| Crystal | Space group | Case | Method | Result |
|---|---|---|---|---|
| monoclinic Co6PdFe2 | C2/m | - | r2SCAN meta-GGA | DOS near EF (about ±0.4 eV) 0.773 states/eV per atom; spin polarization around the Fermi energy -67.19 %; maximum local spin moment 3.007 μ_B |
| rhombohedral Al7NiRu6 | R-3 | Al-site Ge (next to 1 Ni and 7 Ru), 1 of 14 replaced | GGA-PBEsol | DOS near EF (about ±0.4 eV) 0.642 states/eV per atom |
| monoclinic GaY4TeSe2 | P2/m | Ga-site Al, 1 of 4 replaced | DFT-LDA | DOS near EF (about ±0.4 eV) 0.401 states/eV per atom |
| monoclinic SnGe | Cm | - | r²SCAN+SOC | DOS near EF (about ±0.4 eV) 0.108 states/eV per atom |
| Ba2Pd3In | R-3m | neutral In-on-Ba antisite, 24-atom cell | HSE06 hybrid DFT | DOS near EF (about ±0.4 eV) 0.388 states/eV per atom |
| YTaN2 | P63/mmc | Lu substituting for Y, 1 in 8 | HSE06 hybrid DFT | DOS near EF (about ±0.4 eV) 0.023 states/eV per atom |
| hexagonal Al5Mo | P6322 | Al-site Li (site 2 of 3), 10% Li doping | DFT-LDA | DOS near EF (about ±0.4 eV) 0.509 states/eV per atom |
| trigonal Al3Ga3N5As | P3m1 | neutral vacancy on the Al sublattice (site 3 of 3), 48-atom supercell | r²SCAN+SOC | DOS near EF (about ±0.4 eV) 0.070 states/eV per atom |